- IrTeBr in P6$_{3}$mc, #186, compare: mixture: LDA against the same mixture E(compound) − E(competing-phase mixture) in DFT-LDA 76 meV/atom
- Nb2Al in I4/mmm, no spin: r2SCAN meta-GGA modulus of rigidity 48 GPa, modulus of elasticity 131 GPa
- NaLiBa2F6 in Fm-3m: DFT (PBEsol) E$_{f}$ -3.41 eV per atom
- PtRh$_{2}$O$_{4}$ in P2/m, #10: r2SCAN meta-GGA E$_{f}$ -0.69 eV per atom
- LuGaWO6 in P312: r2SCAN+rVV10 E$_{f}$ -2.73 eV per atom
- Rb$_{2}$PtI$_{2}$Cl$_{4}$ in I4/mmm, #139: HSE06 hybrid DFT calculated band gap E$_{g}$ 1.51 eV
- Sb$_{3}$O$_{7}$(OH) in P1, #1: DFT-LDA atomic volume 10.9 Å3/atom
- CsCo$_{2}$(PO$_{4}$)$_{2}$ in I222, #23: r2SCAN meta-GGA max. atomic moment 2.66 μB, magnetization 0.00 T, energy change from FM to the most stable non-FM ordering -20 meV per magnetic atom
- K2MnN2H2 in Ibam: r2SCAN meta-GGA max. atomic moment 3.76 μB, magnetization 0.00 T, energy change from FM to the most stable non-FM ordering -322 meV per magnetic atom
- BaCuSi$_{2}$O$_{6}$ in Cmcm, #63: r2SCAN meta-GGA E$_{f}$ -2.67 eV per atom
- FeTiN$_{2}$ in I4$_{1}$/amd, #141: r2SCAN meta-GGA E$_{f}$ -0.98 eV per atom
- MgTiF$_{6}$ in Imma, #74: r2SCAN meta-GGA calculated E$_{g}$ (direct) 3.63 eV